Computed values

With r²SCAN, we obtain for Ca2ThSi8O20 (space group I422) a strongest Raman line of 1117 cm-1, a strongest Raman line percent of area of 12, a strongest Raman line efficiency of 11 ×10⁻⁹ per cm per sr, a total Raman efficiency of 88 ×10⁻⁹ per cm per sr and a mean electronic permittivity of 2.63.

With r²SCAN, we obtain for ScHoO3 (space group Pnma, #62) a strongest Raman line of 454 cm-1, a strongest Raman line percent of area of 16, a strongest Raman line efficiency of 52 ×10⁻⁹ per cm per sr, a total Raman efficiency of 320 ×10⁻⁹ per cm per sr and a mean electronic permittivity of 4.35.

Calculations on ordered GaSb0.5P0.5 (space group I-42d, #122) with r²SCAN yield a strongest Raman line of 194 cm-1, a strongest Raman line percent of area of 32, a strongest Raman line efficiency of 4000 ×10⁻⁹ per cm per sr, a total Raman efficiency of 13000 ×10⁻⁹ per cm per sr and a mean electronic permittivity of 12.23.

With r²SCAN, we obtain for TaMgLaSrO6 (space group Pc, #7) a strongest Raman line of 783 cm-1, a strongest Raman line percent of area of 17, a strongest Raman line efficiency of 93 ×10⁻⁹ per cm per sr, a total Raman efficiency of 550 ×10⁻⁹ per cm per sr and a mean electronic permittivity of 4.17.

With r²SCAN, we obtain for sulvanite VCu3S4 (space group P-43m, #215) a strongest Raman line of 396 cm-1, a strongest Raman line percent of area of 53, a strongest Raman line efficiency of 3200 ×10⁻⁹ per cm per sr, a total Raman efficiency of 6000 ×10⁻⁹ per cm per sr and a mean electronic permittivity of 6.84.

With r²SCAN, we obtain for monoclinic NbAlO4 a strongest Raman line of 927 cm-1, a strongest Raman line percent of area of 32, a strongest Raman line efficiency of 320 ×10⁻⁹ per cm per sr, a total Raman efficiency of 1000 ×10⁻⁹ per cm per sr and a mean electronic permittivity of 3.90.

Calculations on vimsite (CaB2O6H4) with r²SCAN yield a strongest Raman line of 3374 cm-1, a strongest Raman line percent of area of 27, a strongest Raman line efficiency of 52 ×10⁻⁹ per cm per sr, a total Raman efficiency of 200 ×10⁻⁹ per cm per sr and a mean electronic permittivity of 2.62.

With r²SCAN, we obtain for InGa2AlO6 (space group C2/c) a strongest Raman line of 622 cm-1, a strongest Raman line percent of area of 21, a strongest Raman line efficiency of 39 ×10⁻⁹ per cm per sr, a total Raman efficiency of 190 ×10⁻⁹ per cm per sr and a mean electronic permittivity of 3.65.

With r²SCAN, we obtain for Zn2Ag3F7 (space group I4/mmm, #139) a strongest Raman line of 433 cm-1, a strongest Raman line percent of area of 33, a strongest Raman line efficiency of 4.5 ×10⁻⁹ per cm per sr, a total Raman efficiency of 14 ×10⁻⁹ per cm per sr and a mean electronic permittivity of 2.94.

With r²SCAN, we obtain for cubic Na3PS4 a strongest Raman line of 406 cm-1, a strongest Raman line percent of area of 55, a strongest Raman line efficiency of 530 ×10⁻⁹ per cm per sr, a total Raman efficiency of 960 ×10⁻⁹ per cm per sr and a mean electronic permittivity of 3.91.

With r²SCAN, we obtain for ZrCa2F8 (space group I-42m, #121) a strongest Raman line of 595 cm-1, a strongest Raman line percent of area of 40, a strongest Raman line efficiency of 17 ×10⁻⁹ per cm per sr, a total Raman efficiency of 42 ×10⁻⁹ per cm per sr and a mean electronic permittivity of 2.28.

With r²SCAN, we obtain for HfSrSi3O9 (space group P-6c2, #188) a strongest Raman line of 580 cm-1, a strongest Raman line percent of area of 13, a strongest Raman line efficiency of 13 ×10⁻⁹ per cm per sr, a total Raman efficiency of 100 ×10⁻⁹ per cm per sr and a mean electronic permittivity of 2.78.

With r2SCAN+rVV10 and r2SCAN, we obtain for orthorhombic SiP a strongest Raman line of 262 cm-1, a strongest Raman line percent of area of 44, a strongest Raman line efficiency of 3800 ×10⁻⁹ per cm per sr, a total Raman efficiency of 8600 ×10⁻⁹ per cm per sr and a mean electronic permittivity of 8.45.

Calculations on Sc2GeO5 (space group C2/c, #15) with r²SCAN yield a strongest Raman line of 836 cm-1, a strongest Raman line percent of area of 9, a strongest Raman line efficiency of 37 ×10⁻⁹ per cm per sr, a total Raman efficiency of 410 ×10⁻⁹ per cm per sr and a mean electronic permittivity of 3.67.

Calculations on Y3AlS6 (space group Cmc21) with r²SCAN yield a strongest Raman line of 86 cm-1, a strongest Raman line percent of area of 9, a strongest Raman line efficiency of 110 ×10⁻⁹ per cm per sr, a total Raman efficiency of 1200 ×10⁻⁹ per cm per sr and a mean electronic permittivity of 5.68.

With r²SCAN, we obtain for ZrBaN2 (space group P4/nmm, #129) a strongest Raman line of 713 cm-1, a strongest Raman line percent of area of 29, a strongest Raman line efficiency of 840 ×10⁻⁹ per cm per sr, a total Raman efficiency of 2900 ×10⁻⁹ per cm per sr and a mean electronic permittivity of 6.76.